Calculated properties

Compound; System; Functional; Remark; Result
α-quartz silicon(IV) oxide; magnesium-on-silicon substitution next to a carbon-on-silicon substitution, charge -1, spin 1/2, about C1 symmetry, nucleus: O with 2 Si at 1.61 to 1.62 Å, 2.52 Å from the atom with the most spin; r2SCAN on HSE06 geometries; in a test radical the isotropic part was over 25% off the all-electron value; "isotropic ¹⁷O hyperfine coupling a -20.0 MHz; axial ¹⁷O hyperfine coupling b (A∥ = a + 2b) -10.5 MHz"
monoclinic hafnium dioxide; interstitial iron, charge +3, spin 3/2, about Ci symmetry, nucleus: O with 1 Fe at 1.81 Å and 3 Hf at 2.19 to 2.29 Å, 1.81 Å from the atom with the most spin, mean of 2 alike; hybrid DFT (HSE06); -; "isotropic ¹⁷O hyperfine coupling a -2.80 MHz; axial ¹⁷O hyperfine coupling b (A∥ = a + 2b) 3.44 MHz; quadrupole coupling eQVzz/h of ¹⁷O -3.46 MHz; field-gradient asymmetry η 0.85; net spin on the atom (in its Voronoi cell) 0.065 electrons; net s spin on the atom (in its PAW sphere) 0.001 electrons"